Simulation summary

When triclinic AsTeS2 (P1) is calculated with r2SCAN+rVV10 and r2SCAN, the conduction-band Fröhlich electron–phonon coupling constant is 0.432, the polaron binding energy for electrons is 11 meV, the effective mass of the electron polaron is 0.38 m_0 and the averaged LO-phonon energy ELO is 24 meV.
When tetragonal Na4SnSe4 (P-421c) is calculated with r2SCAN+rVV10 and r2SCAN, the conduction-band Fröhlich electron–phonon coupling constant is 1.31, the polaron binding energy for electrons is 33 meV, the effective mass of the electron polaron is 0.36 m_0, the dimensionless Fröhlich hole–phonon coupling constant is 2.46, the Eb (hole polaron) is 62 meV and the polaron-renormalised hole mass is 1.6 m_0.
We ran DFT (r2SCAN) on rhombohedral K2Cd(SeO3)2 (R-3m) and found that its conduction-band Fröhlich electron–phonon coupling constant is 3.62, its polaron binding energy for electrons is 144 meV, its effective mass of the electron polaron is 1.7 m_0, its dimensionless Fröhlich hole–phonon coupling constant is 13.3 and its averaged LO-phonon energy ELO is 38 meV.
When monoclinic scandium(III) tellurite (Sc2(TeO3)3) (P21/c) is calculated with DFT (r2SCAN), the conduction-band Fröhlich electron–phonon coupling constant is 6.89 and the averaged LO-phonon energy ELO is 56 meV.
When Na7Al(CO3)2(HCO3)2F4 (P-1) is calculated with DFT (r2SCAN), the conduction-band Fröhlich electron–phonon coupling constant is 3.43, the polaron binding energy for electrons is 217 meV, the effective mass of the electron polaron is 1.3 m_0, the dimensionless Fröhlich hole–phonon coupling constant is 20.0 and the averaged LO-phonon energy ELO is 60 meV.
When tetragonal Ba3Bi2O6 (I4/mmm) is calculated with DFT (r2SCAN), the conduction-band Fröhlich electron–phonon coupling constant is 2.39, the polaron binding energy for electrons is 119 meV, the effective mass of the electron polaron is 1.1 m_0, the dimensionless Fröhlich hole–phonon coupling constant is 1.59, the Eb (hole polaron) is 78 meV and the polaron-renormalised hole mass is 0.40 m_0.
When hexagonal Ba3BiN (P63/mmc) is calculated with r2SCAN+rVV10 and r2SCAN, the conduction-band Fröhlich electron–phonon coupling constant is 1.17, the polaron binding energy for electrons is 29 meV, the effective mass of the electron polaron is 0.48 m_0, the dimensionless Fröhlich hole–phonon coupling constant is 0.913, the Eb (hole polaron) is 22 meV and the polaron-renormalised hole mass is 0.29 m_0.
When triclinic KHC4O4Cl2 (P1) is calculated with DFT (r2SCAN), the conduction-band Fröhlich electron–phonon coupling constant is 8.72, the dimensionless Fröhlich hole–phonon coupling constant is 9.36 and the averaged LO-phonon energy ELO is 49 meV.